Simulation summary

Compound  System  Theory  Result
Na-In co-doped h-BN-like ZnO (4.17% Na, 4.17% In of cation sites), constrained to be planar  stress-free, one quasi-random Zn44Na2In2O48 cell  r2SCAN+rVV10  average Bader charge of Zn 1.31 e; average Bader charge of Na 0.85 e; average Bader charge of In 1.88 e; average Bader charge of O -1.31 e
(Na, Al)-codoped ZnO in the rocksalt structure (25% and 25% of cation sites, respectively)  stress-free, one quasi-random Zn24Na12Al12O48 cell  r2SCAN+rVV10  average Bader charge of Zn 1.31 e; average Bader charge of Al 2.58 e; average Bader charge of Na 0.85 e; average Bader charge of O -1.51 e